At the r2SCAN+rVV10 with HSE06 band edges level, the BaAgSb(10-10) [P6_3/mmc]/potassium bromide (100) [Fm-3m] heterointerface shows a valence band offset ΔEv (positive if lower in KBr) of 5.02 eV and a conduction band offset ΔEc (positive if lower in KBr) of -0.145 eV.
According to r2SCAN+rVV10 with HSE06 band edges, R-3m Sb2Te3(0001) on Fm-3m Xe(111) has a valence band offset ΔEv (positive if lower in Xe) of 3.25 eV and a conduction band offset ΔEc (positive if lower in Xe) of -3.51 eV.
At the r2SCAN+rVV10 with HSE06 band edges level, P63/m LaBr3(10-10) on P6322 BaAl2O4(0001) shows a valence band offset ΔEv (positive if lower in BaAl2O4) of -0.0640 eV and a conduction band offset ΔEc (positive if lower in BaAl2O4) of -1.29 eV.
According to r2SCAN+rVV10 with HSE06 band edges, P63/mmc Al5C3N(0001) on P4mm PbTiO3(100) has a valence band offset ΔEv (positive if lower in PbTiO3) of 1.28 eV and a conduction band offset ΔEc (positive if lower in PbTiO3) of 0.725 eV.